Computed values

We ran DFT (r2SCAN) on the (100) surface of Y3InS (Cmcm) (3.9 Å film) and found that its surface energy is 1.17 J/m².
When the point defect Al_Zn in ZnCu6O8 (#225) (on 1 of 4 sublattice sites) is calculated with DFT (r2SCAN), the energy of substitution is -3.69 eV.
We ran HISS on a (11-20)-oriented ZnHg3Te4 surface (#160) (film thickness 4.5 Å) and found that its computed minimum direct band gap is 2.420 eV.
When the neutral point defect V_Cd (site 3 of 3) in ZnCd3Se4 (#6) (32-atom supercell, elemental reference states) is calculated with DFT-PBEsol, the formation enthalpy is 3.19 eV.
We ran DFT (LDA) on a neutral Al-on-Mo antisite in Mo2Al (P-3m1) (27-atom cell) and found that its density of states within about 0.4 eV of the Fermi energy is 0.490 states/eV per atom.
When Mn substituting for Mo in β-MoGe2 (I4/mmm) (1 in 9) is calculated with DFT (r2SCAN), the a is 3.318 Å, the c-axis lattice parameter is 8.208 Å, the average distance from the dopant site to its 10 nearest neighbors is 2.712 Å and the change in cell volume per atom is 0.150 %.
When the point defect Cr_Al in aluminium diboride (#191) (dopant: Cr, 12.5%) is calculated with DFT-PBEsol, the density of states within about 0.4 eV of the Fermi energy is 0.193 states/eV per atom and the near-EF spin polarization is -2.94 %.
When the neutral point defect Mo_W (site 3 of 3) in MoW6Ta (#123) (32-atom supercell) is calculated with DFT-PBEsol, the density of states within about 0.4 eV of the Fermi energy is 0.429 states/eV per atom.
We ran DFT-PBEsol on a (100)-oriented Rh2NdB2C surface (#139) (film thickness 5.7 Å) and found that its mean distance to the closest neighbouring atom is 1.887 Å, its z_max − z_min of the slab's atomic positions is 3.787 Å and its shortest interatomic distance is 1.461 Å.
We ran DFT (r2SCAN) on NiMgO3 (#62) and found that its a is 5.105 Å, its lattice parameter b is 7.071 Å, its c-axis lattice parameter is 4.858 Å, its ρ is 4.962 g/cm^3, its mean distance to the closest neighbouring atom is 1.903 Å and its shortest interatomic distance is 1.863 Å.
When S substituting for N (site 2 of 2) in TaWN (P31m) (1 in 9) is calculated with DFT (r2SCAN), the density of states within about 0.4 eV of the Fermi energy is 0.470 states/eV per atom.
We ran OFR2 on a (10-11)-oriented Al2Au3 surface (#166) (film thickness 10.5 Å) (remark: doubtful: it includes the strain energy of another functional's geometry) and found that its surface energy is 1.00 J/m².